First-principles data

Formula & Case & Functional & Remark & IR intensity per cell with the field normal to the surface [km/mol] \\
\hline
low-cristobalite SiO$_2$(101) (single-silanol coverage: 4.9 nm⁻²) & band of the Si-O stretch of OH bonded to Si (the lower in wavenumber of 2 such; one mode per cell) at the reacting site after the step O-SiMe3* + ZnEt2 → O-ZnEt* + SiMe3Et (earlier: SiMe3(NMe2) binds at O-H and loses NMe2 as HNMe2), lateral cell size 1.6 nm² & r2SCAN+rVV10 & not checked against measurements; the product may have lower forms & 88 \\